Computed values

rutile SnO2 in P42/mnm, Rh on Sn's site, charge +1, spin 1, about D2h symmetry, nucleus: Rh with 6 O at 1.94 to 1.96 Å, part of the defect and with the most spin / PBEsol on HSE06 geometries (remark: transition-metal guests' couplings missed their lab check; the orbital term is left out, and may be large) / isotropic ¹⁰³Rh hyperfine coupling a 23.8 MHz / anisotropic ¹⁰³Rh hyperfine constant b (A∥ = a + 2b) -9.25 MHz